- monoclinic PdTe6V2 (C2/m), atomically thin sheet, 2 layers: DFT-LDA work function 4.92 eV
- AgTeSe4 (P2/c), (110) surface, 7.9 Å film: HISS work function 5.48 eV
- RuAl8, (100) film, about 13 Å thick ({110} on the underlying cubic axes), with Ga for the outermost Al: r²SCAN work function 4.25 eV
- monoclinic AlCu4 (010) (P2_1/m), 8.3 Å film: HSE work function 4.81 eV
- tetragonal NiTa8 (110) (I4/mmm), 13.5 Å film: WC work function 4.45 eV
- orthorhombic Au5Cu6Zn (001) (Immm), 11.8 Å film: AM05 work function 4.55 eV
- monoclinic Ge2IrPt (010) (P2_1/m), 7.4 Å film: HISS work function 4.88 eV
- tetragonal La4Mg3Y (110) (P4/mmm), 13.6 Å film: vdW-DF-cx work function 2.29 eV
- Ca3Co4Ga2 (C2/m), (010) surface, 4.1 Å film: r2SCAN+SOC (remark: doubtful) work function 2.55 eV
- As2BaIrRu, (100) slab, about 8 Å thick, with Cu for the outermost Ru: HSE work function 3.55 eV
- cubic TiW3 (110) (Fm-3m), 6.7 Å film: r2SCAN+SOC work function 4.81 eV
- orthorhombic NbSiZr (010) (Pnma), 5.4 Å film: MS-PBEl work function 3.42 eV
- Zr2ZnAl, (100) film, about 11 Å thick ({110} on the underlying tetragonal axes), with In for the outermost Al: HSE12s work function 4.00 eV
- PtS2Se2Ta, atomically thin sheet: DFT-LDA (remark: doubtful) work function 4.98 eV
- rhombohedral Cu5Mg (10-10) (R32), 7.8 Å film: BEEF-vdW work function 4.22 eV
- tetragonal Au3BiMg2 (101) (P4/mmm), 15.8 Å film: rVV10 work function 4.07 eV
- Cu2Y3Zn4, (001) slab, about 8 Å thick (on the ordered crystal's own axes), with Lu for the outermost Y: vdW-DF-cx work function 3.05 eV
- cubic Ag2CaIn (110) (Fm-3m), 7.3 Å film: HSEsol work function 3.57 eV
- orthorhombic BiCuS2 (100) (Fdd2), 5.7 Å film: vdW-DF3-opt1 work function 5.20 eV
- ZrAg5 (C2/m), (100) surface, 13.1 Å film: GGA-PBEsol work function 4.51 eV
- monoclinic CoNiZr2 (010) (P2_1/m), 8.0 Å film: DFT-LDA work function 4.21 eV
- Co2NiTa, (100) slab, about 9 Å thick, with Ru for the outermost Co: HSE (remark: doubtful) work function 4.44 eV
- tetragonal Fe4MgRh5 (110) (P4/mmm), 8.4 Å film: HSE03 work function 4.54 eV
- orthorhombic Ag2Nb3Se6Te (010) (Amm2), 10.2 Å film: optB88-vdW work function 4.46 eV